LC-ωPBE-D3(BJ)/SMD//B3LYP-D4 run on aqueous-phase Si–O bond cleavage of Si(NH2)(OH)2–OSiH3 (silicon oxynitride cluster) by HF alongside HCl, 3 additional explicit water molecules, 1 M preassociated etchant, alternative associative pathway, not the lowest path found (remark: this method missed its lab check; rough, as a constrained structure stands in for a saddle) finished: overall free-energy barrier ΔG‡ (25 °C, largest climb from the reactants or any earlier minimum) = 44.5 kJ/mol